## conversion of singlet octahedral [MgCl(H2O)5]⁺ to singlet trigonal bipyramidal [MgCl(H2O)4]⁺ in aqueous solution, water in the balanced reaction taken as liquid
ωB97M-V/SMD//B3LYP-D4 with no outer waters results
remark: not checked against measurements
standard Gibbs free energy change at 25 °C: 13.9 kJ/mol

## aqueous conversion of [Ta(HPO4)(OH)4(H2O)]⁻ (octahedral, singlet, ligand bound by 1 phosphoryl O, protonated at phosphoryl O) to [Ta(HPO4)(OH)4]⁻ (octahedral, singlet, ligand bound by 2 phosphoryl O, protonated at phosphoryl O), balanced by liquid water; ligand, in any protonation state: phosphate
PBE0-D3(BJ)/SMD//B3LYP-D4 with no outer waters results
remark: not checked against measurements
standard Gibbs free energy change at 25 °C: 1.7 kJ/mol

## aqueous conversion of [Ga(C7H5O2)(H2O)5]²⁺ (octahedral, singlet, ligand bound by 1 carboxyl O) to [Ga(C7H5O2)(H2O)4]²⁺ (octahedral, singlet, ligand bound by 2 carboxyl O), balanced by liquid water; ligand, in any protonation state: benzoate
PBE0-D3(BJ)/SMD//B3LYP-D4 with no outer waters results
remark: not checked against measurements
standard Gibbs free energy change at 25 °C: 18.4 kJ/mol

## aqueous conversion of [TiF5(H2O)]²⁻ (octahedral, doublet) to [TiF5]²⁻ (trigonal bipyramidal, doublet), water in the balanced reaction taken as liquid
r2SCAN-D4/SMD//B3LYP-D4 with no outer waters results
remark: not checked against measurements
standard Gibbs free energy change at 25 °C: 6.0 kJ/mol